Computed values

orthorhombic Sr2Ca6Mn7FeO24 (space group #38) by r²SCAN+U => DOS at EF 0.078 per eV per atom
tetragonal TaPd2Pt (space group #139) by DFT (r2SCAN) => DOS at EF 0.37 per eV per atom
orthorhombic Ca4PdGa3 (space group #25) by DFT (r2SCAN) => DOS at EF 0.51 per eV per atom
Sc2IrGa2 (space group P4/mbm) by DFT (r2SCAN) => DOS at EF 0.48 per eV per atom
rhombohedral ZrPd4Al3 (space group #166) by DFT (r2SCAN) => DOS at EF 0.52 per eV per atom
monoclinic CrMo2S4 (space group #15) by DFT (r2SCAN) => DOS at EF 0.13 per eV per atom
orthorhombic AcMgPtZn2 (space group #44) by DFT (r2SCAN) => DOS at EF 0.53 per eV per atom
tetragonal CaIn (space group #139) by DFT (r2SCAN) => DOS at EF 0.39 per eV per atom
trigonal Mg2Au3Ga (space group #164) by DFT (r2SCAN) => DOS at EF 0.25 per eV per atom
tetragonal Pd2MnAl (space group #123) by DFT (r2SCAN) => DOS at EF 0.40 per eV per atom
hexagonal Hf3Co2Ga4 (space group #174) by DFT (r2SCAN) => DOS at EF 0.36 per eV per atom
cubic HfCoNiZn (space group #216) by DFT (r2SCAN) => DOS at EF 0.37 per eV per atom
tetragonal CrFeAl4 (space group #123) by DFT (r2SCAN) => DOS at EF 0.10 per eV per atom
ScPd3Ga (space group Cmcm) by DFT (r2SCAN) => DOS at EF 0.43 per eV per atom
ScMgPd (space group I4mm) by DFT (r2SCAN) => DOS at EF 0.35 per eV per atom
Co4Ni7Pt (space group P-1) by DFT (r2SCAN) => DOS at EF 0.84 per eV per atom
tetragonal HfCoNi2 (space group #123) by DFT (r2SCAN) => DOS at EF 0.52 per eV per atom
tetragonal Pd5Zn2Al (space group #139) by DFT (r2SCAN) => DOS at EF 0.30 per eV per atom
Mg2Zn (space group P6222) by DFT (r2SCAN) => DOS at EF 0.38 per eV per atom
rhombohedral Ba2Mg15Ag2 (space group #166) by DFT (r2SCAN) => DOS at EF 0.50 per eV per atom
monoclinic Sc4Co2Ga5 (space group #10) by DFT (r2SCAN) => DOS at EF 0.51 per eV per atom
tetragonal MgCo4Zn8 (space group #139) by DFT (r2SCAN) => DOS at EF 0.29 per eV per atom
tetragonal CaIn4Ga2 (space group #125) by DFT (r2SCAN) => DOS at EF 0.29 per eV per atom
orthorhombic Y3Mg4Au4 (space group #71) by DFT (r2SCAN) => DOS at EF 0.71 per eV per atom